{"formula": "double perovskite La2MgPtO6", "xc": "r2SCAN meta-GGA", "net magnetization [μ_B/atom]": 0.00}
{"formula": "triclinic Rb2Ge5S11", "sg": "P1, No. 1", "xc": "r²SCAN+rVV10", "net magnetization [μ_B/atom]": 0.00}
{"formula": "hexagonal Hf3Mo2Ga4", "sg": "P63/mcm, No. 193", "xc": "r2SCAN meta-GGA", "net magnetization [μ_B/atom]": 0.00}
{"formula": "tetragonal Ba2Cr4SiAs3", "sg": "P4mm, No. 99", "xc": "DFT (PBE)", "net magnetization [μ_B/atom]": 0.00}
{"formula": "BaPtSb", "sg": "Pnma", "xc": "r2SCAN meta-GGA", "net magnetization [μ_B/atom]": 0.00}
{"formula": "monoclinic ordered Na0.5Li0.5BeN", "sg": "P2/c, No. 13", "xc": "r²SCAN+rVV10", "net magnetization [μ_B/atom]": 0.00}
{"formula": "orthorhombic LiCrHfO4", "sg": "Imma, No. 74", "xc": "r2SCAN meta-GGA", "net magnetization [μ_B/atom]": 0.00}
{"formula": "hexagonal Sc2CS", "sg": "P63/mmc, No. 194", "xc": "r2SCAN meta-GGA", "net magnetization [μ_B/atom]": 0.00}
{"formula": "tetragonal MgAu2S2", "sg": "I-42d, No. 122", "xc": "r2SCAN meta-GGA", "net magnetization [μ_B/atom]": 0.00}
{"formula": "monoclinic CaAg2MnCl6", "sg": "P21/m, No. 11", "xc": "r²SCAN+U", "remark": "the magnetic order is undecided", "net magnetization [μ_B/atom]": 0.50}
{"formula": "MnFeSn4", "sg": "I422", "xc": "r2SCAN meta-GGA", "net magnetization [μ_B/atom]": 0.00}
{"formula": "triclinic Ba3Fe2O6", "sg": "P-1, No. 2", "xc": "r²SCAN+U", "net magnetization [μ_B/atom]": 0.00}